Q: What does DFT-PBE give for honeycomb Na2IrO3 (ε_[100] = +0.75%, uniaxial)?
A: The longest distance from Ir to its first shell of neighbours is 2.073 Å and the mean transverse strain is -0.225 %.

Task: estimate the DFT-PBEsol result for Ir2Co3Ni (C2/m) (ε_[001] = +1.2%, uniaxial).
Answer: longest distance from Ir to its first shell of neighbours 2.649 Å and mean transverse strain -0.319 %

Q: What does DFT-PBEsol give for Ru4IrNi3 (Fmm2) ((010)-plane biaxial strain: -2%)?
A: The longest distance from Ir to its first shell of neighbours is 2.601 Å and the strain normal to the (010) plane is 1.659 %.

Task: estimate the DFT-PBEsol result for MnIrB2P2 (P1) (at 6 GPa) (remark: doubtful: the cells may differ in a second way, such as a distortion that only some of them made, so their differences needn't come from the stated change).
Answer: longest distance from Ir to its first shell of neighbours 2.139 Å and change in volume -3.108 %